At the transition-state theory on rev-vdW-DF2//r²SCAN+rVV10 level, bis(ethylcyclopentadienyl)ruthenium adsorbed on a full inhibitor layer of butyltrihydroxysilane (bound by Si(nBu)(OH)3 + NH2* → SiC4H11O3* + NH3; 3.4 per nm²), less one molecule per cell, on amorphous Si3N4 surface with 4.3 NH2 nm⁻² and 4.3 NH nm⁻² (1.16 nm² surface unit cell) (remark: not checked against measurements; one patch of a glass that a learned potential made; the reference layer relaxed to a lower form; the slab has a lower form; with estimated vibrations) shows a Arrhenius activation energy of molecular desorption (250 °C) of 1.08 eV, a log10 of the rate constant of molecular desorption in s⁻¹ (150 °C) of 5.3, a log10 of the rate constant of molecular desorption in s⁻¹ (250 °C) of 7.8 and a log10 of the rate constant of molecular desorption in s⁻¹ (350 °C) of 9.5. According to transition-state theory on rev-vdW-DF2//r²SCAN+rVV10, HfCl4 adsorbed on a full inhibitor layer of aniline (bound by aniline → C6H6N* + ½ H2; 1.9 per nm²), less one molecule per cell, on clean ruthenium (0001) surface (1.57 nm² surface unit cell) (remark: not checked against measurements; with estimated vibrations) has a Arrhenius activation energy of molecular desorption (250 °C) of 2.87 eV, a log10 of the rate constant of molecular desorption in s⁻¹ (150 °C) of -16.6, a log10 of the rate constant of molecular desorption in s⁻¹ (250 °C) of -10.1 and a log10 of the rate constant of molecular desorption in s⁻¹ (350 °C) of -5.7. At the transition-state theory on HSE06-D3(BJ)//r²SCAN+rVV10 level, chlorotrimethylsilane adsorbed on methylated a-SiO2 (SiOCH model) with 2.8 Si-CH3 and 1.4 OH per nm² (1.45 nm² surface unit cell) (remark: not checked against measurements; one patch of a glass that a learned potential made; the slab may have a lower form) shows a Arrhenius activation energy of molecular desorption (250 °C) of 0.62 eV, a log10 of the rate constant of molecular desorption in s⁻¹ (150 °C) of 8.9, a log10 of the rate constant of molecular desorption in s⁻¹ (250 °C) of 10.3, a log10 of the rate constant of molecular desorption in s⁻¹ (350 °C) of 11.3 and a log10 of the rate constant of molecular desorption in s⁻¹ (450 °C) of 11.9. According to transition-state theory on r²SCAN+rVV10, H2O adsorbed on a full inhibitor layer of methoxytrimethylsilane (bound by SiMe3(OMe) + H* → SiC3H9* + CH4O; 2.5 per nm²) on amorphous HfO2 with 6.7 OH per nm² (1.19 nm² cell) (remark: this method missed its lab check on layers' densities and losses; one patch of a glass that a learned potential made) has a Arrhenius activation energy of molecular desorption (250 °C) of 0.91 eV, a log10 of the prefactor of molecular desorption in s⁻¹ (250 °C) of 16.5, a log10 of the rate constant of molecular desorption in s⁻¹ (150 °C) of 5.7, a log10 of the rate constant of molecular desorption in s⁻¹ (250 °C) of 7.8, a log10 of the rate constant of molecular desorption in s⁻¹ (350 °C) of 9.2 and a log10 of the rate constant of molecular desorption in s⁻¹ (450 °C) of 10.2. At the transition-state theory on rev-vdW-DF2//r²SCAN+rVV10 level, octylphosphonic acid adsorbed on amorphous Al2O3 film surface with an areal OH density of 7.2/nm² (2.22 nm² surface unit cell) (remark: not checked against measurements; includes a surface proton's move; one patch of a glass that a learned potential made; the slab has a lower form) shows a Arrhenius activation energy of molecular desorption (250 °C) of 2.61 eV, a log10 of the rate constant of molecular desorption in s⁻¹ (150 °C) of -8.4, a log10 of the rate constant of molecular desorption in s⁻¹ (250 °C) of -2.5, a log10 of the rate constant of molecular desorption in s⁻¹ (350 °C) of 1.6 and a log10 of the rate constant of molecular desorption in s⁻¹ (450 °C) of 4.5. According to transition-state theory on optB88-vdW//r²SCAN+rVV10, ZrCl4 adsorbed on a full inhibitor layer of (dimethylamino)trimethylsilane (bound by SiMe3(NMe2) → SiC5H14N* + ½ H2; 2.0 per nm²) on clean tungsten (110) surface (1.48 nm² surface unit cell) (remark: not checked against measurements; the inhibitors move aside, over an unknown barrier; with estimated vibrations) has a Arrhenius activation energy of molecular desorption (250 °C) of 1.43 eV, a log10 of the rate constant of molecular desorption in s⁻¹ (150 °C) of 0.6, a log10 of the rate constant of molecular desorption in s⁻¹ (250 °C) of 3.9 and a log10 of the rate constant of molecular desorption in s⁻¹ (350 °C) of 6.1. According to transition-state theory on optB88-vdW//r²SCAN+rVV10, MoO2Cl2 adsorbed on a full inhibitor layer of 1-hexyne (bound by BuCCH → C6H9* + ½ H2; 5.9 per nm²), less one molecule per cell, on clean molybdenum (110) surface (1.54 nm² surface unit cell) (remark: not checked against measurements; it binds more strongly between the inhibitors; with estimated vibrations) has a Arrhenius activation energy of molecular desorption (400 °C) of 0.58 eV, a log10 of the rate constant of molecular desorption in s⁻¹ (250 °C) of 10.8, a log10 of the rate constant of molecular desorption in s⁻¹ (400 °C) of 12.1 and a log10 of the rate constant of molecular desorption in s⁻¹ (550 °C) of 12.9.